Computed values

* AuTa5 (space group No. 123): r²SCAN mass per unit volume 17.06 g/cc, atomisation energy per atom 7.23 eV per atom, density of states at the Fermi level 0.867 per eV per atom
* GdCmCd4 (space group No. 191): r²SCAN mass per unit volume 9.54 g/cc, energy above the lowest-energy combination of other phases 0 meV atom⁻¹, atomisation energy per atom 2.35 eV per atom, density of states at the Fermi level 0.61 per eV per atom
* InPt (space group No. 221): r²SCAN+rVV10 mass per unit volume 14.74 g/cc, energy above the lowest-energy combination of other phases 122 meV atom⁻¹, atomisation energy per atom 4.86 eV per atom, density of states at the Fermi level 0.31 per eV per atom
* OsTh5Te4 (space group No. 83): r²SCAN+rVV10 mass per unit volume 11.25 g/cc, energy above the lowest-energy combination of other phases 253 meV atom⁻¹, atomisation energy per atom 5.95 eV per atom, density of states at the Fermi level 0.80 per eV per atom
* Ga4Sb3Se4 (space group No. 149): r²SCAN+rVV10 mass per unit volume 4.93 g/cc, atomisation energy per atom 3.29 eV per atom
* SnGa4Sb2Se (space group No. 121): r²SCAN+rVV10 mass per unit volume 5.44 g/cc, energy above the lowest-energy combination of other phases 47 meV atom⁻¹, atomisation energy per atom 3.21 eV per atom
* GaZn3Mg2 (space group No. 194): r²SCAN mass per unit volume 5.30 g/cc, energy above the lowest-energy combination of other phases 24 meV atom⁻¹, atomisation energy per atom 1.91 eV per atom, density of states at the Fermi level 0.23 per eV per atom
* Zn3Cu2Li19Si8 (space group No. 160): r²SCAN mass per unit volume 2.58 g/cc, energy above the lowest-energy combination of other phases 20 meV atom⁻¹, atomisation energy per atom 2.76 eV per atom, density of states at the Fermi level 0.13 per eV per atom